Relaxed structures from a DFT study of these cases:
- an O vacancy with added NH near the interface of amorphous Al2O3 on amorphous In3GaZn2O8
- an O vacancy near the interface of amorphous Al2O3 on amorphous In3GaZn2O8

They can include metastable forms and reference structures, such as a clean host or a free molecule. Learned potentials proposed many of the starting structures, and made any amorphous part.

A periodic cell (Al52Ga10HIn30NO157Zn20, charge +4, net moment 2 μB), relaxed in HSE06:
271
Lattice="11 0 0 0 11 0 0 0 26.1985" pbc="T T T"
O 0.306 10.034 0.217
O 7.527 9.44 0.286
In 8.242 3.492 0.377
O 5.438 7.113 0.387
In 2.557 3.721 0.621
Zn 3.6 0.308 0.721
Zn 6.88 0.207 0.756
O 9.165 5.17 1.004
Ga 5.709 5.275 0.969
O 6.035 3.231 1.12
In 3.438 7.431 1.093
In 9.39 9.098 1.073
O 1.309 7.7 1.15
O 3.849 5.19 1.389
In 0.035 6.033 1.362
Zn 0.064 2.394 1.589
O 9.2 2.228 1.686
O 3.277 9.651 1.725
O 3.324 2.01 1.892
Zn 1.339 9.695 1.933
O 1.054 3.927 2.281
O 5.856 0.115 2.434
O 9.453 7.479 2.397
O 0.869 0.764 2.545
O 8.869 10.484 2.599
In 5.37 2.128 2.73
O 6.467 5.705 2.713
Zn 8.415 5.736 2.696
O 3.966 7.25 3.132
Ga 2.349 1.504 3.42
Zn 4.154 5.161 3.363
Ga 10.344 0.091 3.485
Zn 8.903 2.712 3.498
In 4.29 9.448 3.53
O 0.576 6.499 3.609
O 0.252 9.43 3.628
O 7.182 1.965 3.916
O 9.417 4.505 4
Ga 10.221 7.734 4.083
In 7.272 10.689 4.102
O 4.711 3.476 4.191
Zn 2.34 7.082 4.235
O 6.13 8.935 4.245
O 3.495 0.313 4.28
In 0.627 4.442 4.275
O 10.069 1.485 4.617
In 6.388 6.901 4.564
O 2.673 5.253 4.798
O 1.76 2.522 4.859
O 8.528 7.125 4.986
O 2.989 8.655 5.206
Zn 1.235 9.464 5.321
In 6.367 2.872 5.578
O 8.788 10.186 5.603
O 6.838 4.976 5.684
O 6.326 0.508 5.949
O 10.845 8.114 5.893
Zn 4.318 0.472 5.997
In 3.163 3.728 5.982
In 8.954 5.031 6.011
O 0.086 4.815 6.287
In 9.154 1.071 6.447
O 5.236 6.948 6.354
Zn 1.177 1.526 6.481
O 4.575 2.366 6.605
In 8.854 8.4 6.746
O 8.164 2.97 6.778
O 1.393 10.613 6.818
Zn 0.389 6.564 7.007
In 3.892 8.25 7.087
Zn 5.888 5.433 7.333
O 9.36 6.462 7.625
O 4.339 10.29 7.641
O 10.684 1.667 7.662
O 2.153 2.853 7.699
O 1.825 7.763 7.861
In 6.454 10.762 7.906
O 7.224 8.783 7.996
O 4.243 4.668 8.235
Ga 0.998 9.474 8.155
O 8.303 0.6 8.347
In 4.068 2.568 8.616
O 10.249 9.288 8.81
In 7.788 2.799 8.865
In 0.449 2.992 9.016
O 6.878 4.845 8.99
O 5.945 1.752 9.056
Zn 8.71 5.613 9.225
O 4.372 8.004 9.295
O 9.56 3.853 9.662
Zn 2.372 7.535 9.787
O 1.878 9.708 9.803
In 3.96 10.142 9.811
In 9.498 0.116 9.943
In 6.628 8.178 9.856
O 3.278 1.191 10.031
In 4.878 5.348 10.055
O 6.04 10.198 10.164
Ga 10.153 8.142 10.314
O 8.545 7.224 10.415
O 10.971 1.434 10.474
O 1.897 3.743 10.47
O 0.546 6.984 10.467
Zn 1.482 0.328 10.793
O 8.164 1.615 10.811
Zn 6.318 1.06 10.901
O 4.591 3.467 11.053
O 3.19 6.282 11.189
O 6.041 6.62 11.199
Ga 2.974 2.523 11.365
O 9.934 9.58 11.507
In 1.261 5.419 11.594
H 5.246 3.224 11.722
In 9.397 2.93 11.775
O 3.628 9.591 12.049
Zn 7.906 6.401 12.175
In 4.521 7.617 12.275
O 2.127 1.31 12.406
O 10.898 4.138 12.42
O 7.997 4.488 12.539
O 5.467 1.28 12.632
O 6.149 8.754 12.853
Zn 5.295 10.425 12.973
Ga 9.891 8.975 13.282
O 10.075 1.621 13.428
O 8.604 7.653 13.497
O 3.88 3.865 13.556
Ga 0.891 1.451 13.749
O 0.598 8.293 13.653
In 2.38 9.404 13.699
N 5.053 3.66 13.923
O 1.193 5.646 13.947
O 3.466 7.432 14.014
Al 0.106 4.238 14.155
Al 7.93 4.245 14.266
Zn 3.152 5.519 14.312
Ga 6.014 1.69 14.375
O 7.643 2.538 14.556
O 1.288 10.907 14.616
O 1.137 2.968 14.732
In 7.133 8.775 14.666
O 9.384 9.952 14.797
O 9.579 4.699 14.903
Al 0.744 7.078 14.942
O 6.322 10.775 14.861
In 9.169 1.157 15.284
O 7.261 5.583 15.276
O 3.059 9.359 15.684
O 10.223 7.307 15.789
Al 8.916 6.115 15.943
O 5.653 7.692 15.929
O 4.051 5.819 16.025
Al 3.688 7.677 16.012
O 5.24 1.669 16.071
O 1.932 6.87 16.179
Al 9.782 9.005 16.311
Al 1.852 10.524 16.345
Al 5.791 5.844 16.384
O 2.957 3.604 16.485
O 10.459 2.191 16.614
Al 1.309 2.718 16.585
O 8.105 8.389 16.592
Al 6.176 0.281 16.768
O 8.002 0.376 16.828
O 2.057 1.159 16.892
Al 2.361 5.235 16.884
O 0.637 4.412 17.04
O 0.299 9.708 16.954
Al 4.49 2.952 17.058
O 5.771 4.192 17.194
Al 9.886 3.698 17.415
O 5.5 9.791 17.418
O 8.924 5.239 17.452
Al 6.539 8.245 17.506
O 8.171 2.964 17.694
O 6.652 6.395 17.925
O 3.834 7.763 17.922
Al 7.323 4.477 18.05
O 2.584 10.244 18.177
Al 8.015 1.363 18.312
Al 4.096 9.42 18.411
O 4.073 2.143 18.541
O 6.346 0.949 18.641
O 2.53 5.377 18.606
Al 0.849 9.612 18.716
Al 2.507 1.157 18.764
O 1.384 2.619 18.799
O 10.189 3.533 19.211
Al 1.11 4.404 19.217
Al 2.789 7.009 19.158
O 1.366 8.014 19.267
O 6.786 8.48 19.252
O 10.166 9.098 19.279
O 9.296 0.923 19.423
O 0.782 0.247 19.537
O 0.022 5.774 19.5
Al 10.862 1.887 19.56
Al 7.203 6.768 19.695
O 7.531 4.727 19.814
Al 5.078 1.537 19.9
Al 9.425 5.059 20.012
Al 10.648 7.451 19.959
O 8.905 6.819 20.061
O 4.497 9.399 20.136
Al 9.428 10.342 20.25
O 3.363 0.807 20.415
Al 6.277 9.714 20.468
O 3.499 6.746 20.748
O 5.909 2.838 20.936
O 5.981 6.319 20.905
O 1.805 4.298 20.969
O 7.939 10.048 21.02
O 5.79 0.381 21.161
O 0.392 1.915 21.283
Al 6.175 4.581 21.295
Al 0.87 0.201 21.458
O 1.917 9.787 21.497
Al 3.64 10.314 21.454
O 9.833 4.631 21.669
O 0.094 7.418 21.68
O 10.316 10.446 21.745
Al 2.907 5.44 21.752
Al 4.905 7.446 21.804
O 6.149 8.746 22.047
Al 1.315 3.075 22.135
Al 6.549 1.668 22.217
O 4.341 4.529 22.29
Al 1.631 8.15 22.413
Al 0.077 5.755 22.57
O 3.535 8.453 22.609
O 8.171 2.305 22.686
Al 7.583 9.559 22.674
O 7.169 4.828 22.818
O 1.855 6.319 22.86
O 2.698 2.361 23.008
Al 8.813 4.103 23.015
O 4.004 10.95 23.176
O 0.969 0.385 23.402
O 0.623 4.054 23.37
Al 10.423 10.001 23.433
O 7.06 0.079 23.525
Al 4.117 3.271 23.489
O 8.97 8.886 23.512
O 5.552 2.242 23.647
O 5.066 6.727 23.581
Al 2.617 0.783 23.82
O 9.756 5.852 23.798
O 0.702 8.807 23.886
Al 6.471 5.804 24.13
Al 8.52 1.484 24.239
Al 4.083 8.073 24.23
Al 5.412 10.916 24.275
Al 9.198 7.353 24.436
O 9.814 0.315 24.581
O 9.334 3.328 24.63
O 7.476 7.122 24.804
O 5.346 9.203 24.823
Al 0.058 3.803 24.985
Al 0.517 0.562 25.348
O 3.981 3.336 25.271
O 2.773 8.014 25.355
O 2.337 0.485 25.492
O 6.422 4.63 25.461
O 7.428 1.791 25.623
Al 5.675 2.598 25.557
Al 0.967 8.387 25.628
O 5.177 0.776 25.827
O 10.218 7.721 25.824
Al 6.498 8.244 25.781
O 0.513 2.288 25.85
O 0.974 4.914 26.001

A periodic cell (Al52Ga10In30O158Zn20), relaxed in r2SCAN:
270
Lattice="11 0 0 0 11 0 0 0 26.1985" pbc="T T T"
O 7.577 9.469 0.225
O 0.358 10.058 0.192
O 5.441 7.118 0.344
In 8.223 3.538 0.377
In 2.552 3.715 0.589
Zn 3.663 0.314 0.743
Zn 7.043 0.257 0.818
O 9.197 5.213 0.933
Ga 5.702 5.268 0.957
O 6.028 3.226 1.077
In 3.446 7.432 1.108
O 1.319 7.724 1.149
In 9.428 9.107 1.081
O 3.839 5.201 1.355
In 0.081 6.019 1.408
Zn 0.044 2.417 1.613
O 9.178 2.248 1.665
O 3.281 9.655 1.704
O 3.293 2.03 1.837
Zn 1.351 9.737 1.951
O 1.027 3.984 2.23
O 5.854 0.132 2.346
O 9.428 7.48 2.374
O 0.86 0.799 2.54
O 8.83 10.556 2.509
O 6.505 5.713 2.621
In 5.352 2.127 2.716
Zn 8.432 5.73 2.67
O 3.954 7.227 3.138
Ga 2.352 1.572 3.425
Zn 4.111 5.164 3.377
Ga 10.304 0.103 3.479
Zn 8.858 2.716 3.509
O 0.543 6.508 3.583
O 0.196 9.439 3.558
In 4.255 9.463 3.558
O 7.15 1.964 3.903
O 9.406 4.509 3.948
O 4.724 3.512 4.09
Ga 10.136 7.716 4.101
O 6.144 8.933 4.099
In 7.231 10.716 4.133
O 3.56 0.398 4.21
In 0.622 4.43 4.28
Zn 2.294 7.108 4.256
In 6.375 6.898 4.513
O 9.994 1.485 4.594
O 1.753 2.594 4.83
O 2.647 5.283 4.778
O 8.483 7.116 4.962
O 2.92 8.72 5.138
Zn 1.135 9.459 5.297
In 6.269 2.892 5.586
O 6.777 5.005 5.619
O 8.772 10.142 5.553
O 10.77 8.111 5.842
O 6.297 0.525 5.962
Zn 4.261 0.557 6.009
In 8.9 4.983 6.007
O 5.171 7.005 6.236
In 3.049 3.98 6.256
O 0.069 4.84 6.252
Zn 1.177 1.563 6.428
In 9.053 1.022 6.467
O 4.45 2.447 6.543
O 8.106 2.993 6.707
O 1.213 10.635 6.76
In 8.798 8.409 6.877
Zn 0.3 6.572 7.021
In 3.832 8.268 7.083
Zn 5.852 5.539 7.288
O 10.608 1.853 7.436
O 4.231 10.338 7.545
O 9.268 6.395 7.584
O 2.07 2.828 7.704
O 1.729 7.739 7.72
In 6.332 10.817 8.026
O 4.154 4.793 8.06
O 7.134 8.817 8.102
Ga 0.849 9.431 8.079
O 8.26 0.657 8.392
In 3.98 2.592 8.651
O 10.174 8.938 8.671
In 7.755 2.805 8.838
O 5.899 1.781 8.9
O 6.84 4.878 8.909
In 0.275 2.817 9.051
O 4.079 8.045 9.191
Zn 8.67 5.655 9.263
O 9.473 3.883 9.682
Zn 2.341 7.37 9.674
O 1.603 9.715 9.739
In 3.675 10.126 9.726
O 3.202 1.141 9.98
In 4.971 5.294 10.042
In 7.094 8.577 10.24
O 5.731 10.267 10.218
Ga 10.382 8.092 10.349
In 8.758 0.018 10.391
O 1.675 3.53 10.357
O 10.475 1.335 10.503
O 0.677 6.791 10.471
O 4.511 3.348 10.633
O 8.78 7.145 10.558
O 7.797 1.953 10.947
Zn 0.823 0.01 10.956
Zn 5.889 2.046 11.027
O 3.303 6.202 11.131
O 6.168 6.71 11.115
Ga 2.864 2.403 11.343
In 1.48 5.171 11.595
O 10.507 9.439 11.681
In 9.412 2.97 11.779
O 3.546 9.465 11.944
O 1.862 1.05 12.24
Zn 7.968 6.346 12.203
In 4.556 7.576 12.179
Zn 5.328 10.488 12.188
O 10.903 4.2 12.569
O 5.278 1.282 12.748
O 2.827 3.693 12.749
O 6.173 8.862 12.715
O 8.101 4.527 12.766
O 4.175 4.148 13.204
O 10.025 1.537 13.448
Ga 10.052 8.857 13.374
O 8.618 7.671 13.542
Ga 0.867 1.341 13.717
In 2.441 9.366 13.673
O 0.702 8.167 13.888
O 3.565 7.439 14.031
Zn 3.343 5.469 14.193
Al 0.196 4.141 14.291
Ga 6.044 1.48 14.37
O 1.309 5.495 14.413
Al 8.074 4.189 14.471
In 7.131 8.838 14.537
O 7.574 2.499 14.635
O 1.306 10.829 14.646
O 1.107 2.762 14.826
O 9.442 9.891 14.853
O 6.548 10.768 15.018
Al 0.811 6.992 15.182
In 9.212 1.135 15.327
O 9.689 4.271 15.257
O 7.376 5.57 15.443
O 3.175 9.383 15.706
O 5.73 7.707 15.917
O 4.099 5.821 16.018
O 10.262 7.261 15.97
Al 3.745 7.686 15.972
O 5.299 1.632 16.089
Al 1.921 10.493 16.323
Al 5.814 5.833 16.399
Al 8.725 6.461 16.358
O 2.032 6.978 16.402
Al 9.852 9.014 16.362
O 3.014 3.56 16.47
Al 1.375 2.637 16.629
O 8.182 8.252 16.693
Al 6.303 0.289 16.815
O 10.535 2.059 16.811
Al 2.449 5.22 16.807
O 8.154 0.291 16.949
O 2.175 1.102 16.925
Al 4.531 2.91 17.044
O 0.378 9.702 16.991
O 0.728 4.382 17.089
Al 9.926 3.743 17.206
O 5.78 4.185 17.231
Al 6.53 8.257 17.515
O 5.575 9.827 17.481
O 8.209 2.976 17.593
O 8.974 5.286 17.641
O 6.695 6.399 17.93
O 4 7.752 17.954
Al 7.348 4.439 18.061
O 2.653 10.212 18.244
Al 8.129 1.404 18.321
Al 4.164 9.412 18.442
O 4.136 2.12 18.553
O 2.623 5.343 18.565
O 6.447 1.018 18.651
Al 0.923 9.608 18.728
Al 2.579 1.127 18.773
O 1.477 2.598 18.796
O 10.24 3.54 19.125
Al 1.143 4.401 19.098
Al 2.845 6.987 19.087
O 1.429 8.006 19.276
O 6.831 8.479 19.266
O 10.218 9.106 19.287
O 0.822 0.246 19.531
O 9.336 0.959 19.497
Al 10.913 1.905 19.479
O 0.096 5.792 19.475
Al 7.246 6.77 19.696
O 7.538 4.702 19.823
Al 5.152 1.541 19.898
Al 9.482 5.049 19.89
Al 10.699 7.452 19.942
O 8.95 6.817 20.033
O 4.553 9.38 20.18
Al 9.479 10.355 20.257
O 3.417 0.798 20.443
Al 6.335 9.706 20.486
O 3.534 6.763 20.713
O 5.947 2.836 20.944
O 1.829 4.307 20.924
O 6.018 6.333 20.898
O 8 10.019 21.034
O 5.868 0.38 21.144
O 0.421 1.932 21.244
Al 6.211 4.584 21.271
Al 0.909 0.226 21.439
O 1.939 9.788 21.485
Al 3.663 10.298 21.471
O 9.854 4.653 21.6
Al 2.933 5.445 21.689
O 0.11 7.439 21.671
Al 4.928 7.463 21.776
O 10.363 10.461 21.754
Al 1.343 3.091 22.092
O 6.198 8.739 22.07
Al 6.599 1.661 22.22
O 4.375 4.542 22.237
Al 1.658 8.155 22.399
Al 0.098 5.757 22.515
O 3.566 8.463 22.61
O 8.224 2.307 22.664
Al 7.628 9.561 22.693
O 7.204 4.838 22.797
O 1.885 6.317 22.818
O 2.735 2.385 22.975
Al 8.854 4.118 22.964
O 4.047 10.964 23.173
O 0.627 4.053 23.335
O 1.023 0.406 23.393
Al 10.477 10.025 23.442
O 7.08 0.083 23.515
Al 4.156 3.299 23.453
O 9.025 8.903 23.52
O 5.6 2.284 23.622
O 5.088 6.714 23.555
Al 2.668 0.82 23.82
O 9.781 5.862 23.759
O 0.751 8.819 23.876
Al 6.505 5.815 24.111
Al 8.593 1.543 24.247
Al 4.112 8.049 24.233
Al 5.447 10.895 24.289
Al 9.231 7.359 24.431
O 9.866 0.35 24.578
O 9.356 3.349 24.602
O 7.503 7.14 24.782
O 5.367 9.191 24.815
Al 0.074 3.847 24.97
O 4.003 3.361 25.228
O 2.792 8.001 25.342
Al 0.57 0.598 25.365
O 6.454 4.646 25.436
O 2.387 0.537 25.496
Al 5.686 2.586 25.537
O 7.466 1.797 25.609
Al 0.996 8.393 25.629
O 5.193 0.792 25.795
O 10.251 7.741 25.804
Al 6.529 8.255 25.789
O 0.537 2.332 25.85
O 1.007 4.973 25.946
